Computed values

## ZrV4W [F-43m], neutral V vacancy, 24-atom cell
DFT (PBEsol) results
density of states within about 0.4 eV of the Fermi level: 1.174 states/eV per atom

## Au₃CuIn₂Sn₆ [P3̄m1]
r²SCAN+D3(BJ) results
density of states within about 0.4 eV of the Fermi level: 0.383 states/eV per atom

## Ta₂CrCo₃ [R3̄m], iron replacing cobalt, 1 in 12
HSE06 hybrid DFT results
density of states within about 0.4 eV of the Fermi level: 0.540 states/eV per atom

## Nb₂Pt₃S₆Se₄ [P3m1], tantalum replacing niobium (next to 6 S), 1 in 6
r²SCAN+rVV10 results
density of states within about 0.4 eV of the Fermi level: 0.277 states/eV per atom

## PtAgCu3 [I4mm], neutral Cu vacancy (next to 9 Cu and 4 Pt), 45-atom cell
r²SCAN+D3(BJ) results
density of states within about 0.4 eV of the Fermi level: 0.339 states/eV per atom

## Pt₃Ga [I4/mcm]
DFT (PBEsol) results
density of states within about 0.4 eV of the Fermi level: 0.533 states/eV per atom

## ZrPdAg [P6₃/mmc], neutral zirconium-on-palladium antisite, 36-atom cell
r2SCAN meta-GGA results
density of states within about 0.4 eV of the Fermi level: 0.714 states/eV per atom

## Cu3Au-type MnNi₃, germanium replacing nickel, 1 in 24
r2SCAN meta-GGA results
density of states within about 0.4 eV of the Fermi level: 0.601 states/eV per atom
spin polarisation near the Fermi level: -27.73 %
largest spin moment on one atom: 3.642 μB

## TaV3Co2 [Fmm2]
DFT (PBEsol) results
density of states within about 0.4 eV of the Fermi level: 1.129 states/eV per atom
highest zone-centre vibration of the computed cell: 373.8 cm⁻¹
energy of mixing from Ta2Co and V2Co in the I4/mcm structure: 28.14 meV/atom

## WRh₃ [P6₃/mmc]
TM results
density of states within about 0.4 eV of the Fermi level: 0.710 states/eV per atom

## MgRuRhSi [F4̄3m], tin replacing silicon, 1 in 8
rev-vdW-DF2 results
density of states within about 0.4 eV of the Fermi level: 0.390 states/eV per atom

## LiZr3 [I4/mmm]
r2SCAN meta-GGA results
density of states within about 0.4 eV of the Fermi level: 1.037 states/eV per atom